{"compound": "rutile SnO2", "space_group": "P42/mnm", "system": "N on O's site, net spin 2 μB at charge +1 and 1 μB at charge 0", "method": "DD-r2SCAN", "remark": "one charge is never the lowest (negative U); such values missed their lab check", "FWHM at 0 K of the luminescence from electron capture by a centre of charge +1 [eV]": 0.58}
{"compound": "Al(CH₃)₃ on Al/Sc-terminated Al₃Sc(111) with 7.7 preadsorbed Br atoms/nm²", "system": "1.16 nm² surface supercell", "method": "optB88-vdW//rev-vdW-DF2", "remark": "the same calculation in rev-vdW-DF2 missed its lab check on clean surfaces", "surface binding energy of the adsorbate, Eb (negative if bound) [eV]": -0.61}
{"compound": "wurtzite AlN co-doped with Ca (16.7% of cation sites) and Ti (16.7% of cation sites)", "system": "film orientation (0001), biaxial strain +3%, one Al₃₂Ca₈Ti₈N₄₈ SQS, switching path: uniform, via layered hexagonal", "method": "DFT-LDA", "remark": "not checked against measurements", "energy barrier to polarisation reversal, ΔEb [meV per formula unit]": 114.0, "energy of the switched state relative to the initial state, with the dopant sites unchanged [meV per formula unit]": -7.9, "Ps along c (ΔP/2) [μC/cm2]": 100.4}
{"compound": "theta-alumina", "system": "point defect Hᵢ, μ_tot(q = +1) = 0 μB, μ_tot(q = 0) = 1 μB", "method": "HSE06 hybrid DFT", "remark": "one charge is never the lowest (negative U); such barriers missed their lab check, and real ones can be far lower", "Eb,p (classical, CC diagram, q = 0 before capture) [eV]": 0.15}
{"compound": "gaseous ZrCp2Me2", "system": "name: bis(cyclopentadienyl)dimethylzirconium", "method": "G0W0@ωB97X-D3(BJ)//ωB97X-D3(BJ)", "remark": "not checked against measurements", "IE of occupied level 7, numbered from the top with degenerate levels merged [eV]": 13.2, "IE of occupied level 8, numbered from the top with degenerate levels merged [eV]": 13.2, "IE of occupied level 9, numbered from the top with degenerate levels merged [eV]": 13.7, "IE of occupied level 10, numbered from the top with degenerate levels merged [eV]": 13.8, "IE of occupied level 11, numbered from the top with degenerate levels merged [eV]": 17.6, "IE of occupied level 12, numbered from the top with degenerate levels merged [eV]": 18.1}
{"compound": "Si₃N₄/Al₀.₂₅Ga₀.₇₅N system (polar Al₀.₂₅Ga₀.₇₅N orientations)", "system": "N atom (bonded to 4 Si at 1.78 to 1.96 Å; 2.1 Å from the defect's centre; 4.1 Å into the amorphous Si3N4 from the interface at the N face (000-1) of Al0.25Ga0.75N) at an N vacancy (charge +3; 4.0 Å into the amorphous Si3N4 from the interface at the N face (000-1) of Al0.25Ga0.75N) in a stack", "method": "HSE06 ΔSCF", "remark": "atoms' shifts narrowly missed their lab check; one small model of the interface; includes this model's interface dipole", "N 1s binding energy minus its average over interior sites of the Al₀.₂₅Ga₀.₇₅N without the defect [eV]": 2.62}
{"compound": "polar orthorhombic (Pca21) Hf0.5Zr0.5O2 with Ga on 9.38% of the cation sites and V on 9.38% of the cation sites", "system": "stress-free, one quasi-random Hf13Zr13Ga3V3O64 cell, uniform polarization reversal through the tetragonal structure", "method": "r2SCAN+rVV10", "remark": "not checked against measurements; the tetragonal structure is distorted; the reversed state isn't stable", "barrier to reach the tetragonal phase [meV per formula unit]": 6.3}
{"compound": "hexagonal TiB₂", "space_group": "P6/mmm, No. 191", "system": "zinc-for-boron substitution, rich limits set by the pure elements or spontaneous vacancies, ignoring other compounds", "method": "r2SCAN meta-GGA", "remark": "not checked against measurements; may not be converged with the cell's size", "Zn impurity formation energy in the Ti-rich limit, referenced to bulk Zn [eV]": 2.38, "Zn impurity formation energy in the B-rich limit, referenced to bulk Zn [eV]": 4.06}
{"compound": "amorphous indium-gallium oxide (1:1 In:Ga)", "system": "O atom (bonded to 5 In; 3.68 Å from the defect) at an O vacancy (charge +2; the missing O was bonded to 2 In and 2 Ga; nearest metals Ga at 2.0 Å, Ga at 2.1 Å, In at 2.4 Å, In at 2.5 Å and Ga at 3.2 Å)", "method": "r2SCAN meta-GGA", "remark": "such values missed their lab check; a learned potential made the glass", "¹⁷O quadrupolar coupling constant C_Q [MHz]": 2.37, "quadrupole asymmetry parameter η": 0.61}
{"compound": "aqueous cleavage of the Si-N bond of SiCl(OH)2-NHSiH3 (a cluster model of nitride with leftover Cl) by water (helped by NH3)", "system": "explicit solvation by 3 further H2O, 1 mol dm⁻³ etchant, by an associative mechanism", "method": "B3LYP-D4/C-PCM", "remark": "this method missed its lab check; ωB97M-V's Si-N barriers are far below those from measured etch rates", "ΔG at 25 °C from the lower to the upper of the two points defining the ωB97M-V barrier [kJ/mol]": 70.7}
{"compound": "isolated Ir atom on substrate-free 1T-PtSe₂ single layer with a cross-layer Se vacancy pair on nearest-neighbour top and bottom sites", "method": "RPBE on r2SCAN+rVV10 geometries", "remark": "not checked against measurements; leaving the opening costs more; a lower state that displaces an atom of the sheet isn't counted", "activation energy for penetration of the sheet from its lowest-energy site [eV]": 1.36}
{"compound": "BCl₂ adsorbate on Rh(100)", "method": "RPBE//rev-vdW-DF2", "remark": "the same calculation in rev-vdW-DF2 missed its lab check; some starts fell apart, so it may be short-lived", "formation energy referenced to gas-phase HCl, BH₃ and H₂ [eV]": -2.41}